| Crystal | Symmetry | System | Method | Remark | Result |
|---|---|---|---|---|---|
| SrS3 | Aea2 | - | PBEsol+D3 | - | lowest zone-center optical phonon frequency (negative if imaginary) 47.97 cm⁻¹ |
| In2Au2Pd | P-3m1, #164 | - | revTPSS | - | N(E) within ~0.2 eV of EF 0.372 states/eV per atom |
| AgSiP | R3m, #160 | - | PET-OMat-S (machine-learned potential) | - | ΔHf -0.06 eV/atom |
| Ta2VCrCo2 | C2/m, #12 | - | optPBE-vdW | - | N(E) within ~0.2 eV of EF 1.447 states/eV per atom |
| α-AlF3 | R-3c | - | PBEsol | - | elastic stiffness c44 74.05 GPa; highest Gamma-point phonon wavenumber of the calculated cell 694.1 cm⁻¹; polycrystalline Poisson's ratio ν (Hill average) -0.012; aggregate compressional wave velocity VP 6.253 km s⁻¹; transverse elastic wave velocity in the polycrystal 4.447 km s⁻¹; Debye temperature from elastic wave velocities 644.1 K |
| Ac4N2Se3 | C2/m | - | MACE-MPA-0 (machine-learned potential) | doubtful: it relaxed to a cell whose proportions differ from the given one's by over 8% | cell volume per atom 29.8 Å3/atom |
| WSe3 | Pm-3m, #221 | +2.4% biaxial strain in the (001) plane | SOGGA11 | doubtful | lowest zone-center optical phonon frequency (negative if imaginary) -81.28 cm⁻¹ |
| Sr2SiO4 | Fddd | - | PBEsol | - | G_VRH 30.79 GPa; E_Hill 82.99 GPa; polycrystalline Poisson's ratio ν (Hill average) 0.348; aggregate compressional wave velocity VP 5.570 km s⁻¹; transverse elastic wave velocity in the polycrystal 2.690 km s⁻¹ |
| In3AlAs2Sb2 | Pmm2, #25 | - | PBEsol | - | calculated energy band gap 0.00 eV |
| InAu2Al | P4/mmm, #123 | - | r²SCAN+SOC | - | ΔHf -0.10 eV/atom |
| InAl4As4Sb | Imm2, #44 | - | PET-OMAD-S (machine-learned potential) | - | compression modulus 60 GPa |
| CdZnSc4O8 | F-43m, #216 | - | LDA | - | cell volume per atom 12.0 Å3/atom |
| In3AlS6 | R3, #146 | - | LDA | - | lowest zone-center optical phonon frequency (negative if imaginary) 69.19 cm⁻¹ |
| AlPSnS | P3m1 | - | HSE06+D3 | - | calculated energy band gap 1.65 eV |
| HfZrRu2Sb2 | P-4m2, #115 | - | LAK | - | cell volume per atom 21.6 Å3/atom |
| MgSe2 | Pnnm | on the lattice of MgTe2 | HSE06 | - | calculated minimum direct band gap 1.736 eV |